Computed values

BiSb₃Se₂Te₄ (Pm), 2D form, 2-layer | PBE+D3(BJ) | cleavage energy Ecl 0.44 J/m²
tungsten(IV) sulfide (P6₃/mmc), 2D form, 1 ML | PBE+D3(BJ) | cleavage energy Ecl 0.55 J/m²
ordered InSe₀.₆₂₅S₀.₃₇₅ (Cm), 2D form, 2-layer | PET-OMAD-S+D3(BJ) (machine-learned potential) | cleavage energy Ecl 0.50 J/m²
ordered GeS₀.₅Se₀.₅ (Pmc2₁), 2D form, 1 ML | DFT-LDA (remark: doubtful: it includes the strain energy of another functional's geometry) | cleavage energy Ecl 0.48 J/m²
CuSn3O4 (I4mm), sheet, 2 layers | rev-vdW-DF2 | cleavage energy Ecl 0.33 J/m²
δ-GaSe (P63mc), sheet, 4 layers | r2SCAN+D3(BJ) | cleavage energy Ecl 0.26 J/m²
SO6I2 (C2/c), sheet, 2 layers | PBE+D3(BJ) | cleavage energy Ecl 0.25 J/m²
SnSSe (C2/m), sheet, 2 layers | MACE-MPA-0+D3(BJ) (machine-learned potential) | cleavage energy Ecl 0.38 J/m²